Computed values

[HSE06] Cl6 Nb1 Rb1 (R-3m, #166): computed VBM–CBM gap = 3.26 eV
[LDA] Ge1 Mo1 O5 Sr1 (C2/c, #15), H_i^0, simulation box of 32 atoms (remark: doubtful: the moment doesn't fit the electron count, so bands are partly filled on this k-mesh): total spin moment per cell = 7.682 μB, maximum site-projected spin moment = 1.779 μB
[PBEsol+SOC] Al1 Mn2 Si1(100) surface (I4/mmm, #139), 3.7 Å thin film: vacuum work function = 4.48 eV
[DD-RSH-CAM] Ga2 Mg1 N4 Sn1 (Pm, #6), V_Ga^0 (site 2 of 2), simulation box of 32 atoms: computed max. energy gap near E_F = 2.423 eV, computed energy gap between occupied and unoccupied states = 2.423 eV, total spin moment per cell = 3 μB, maximum site-projected spin moment = 0.734 μB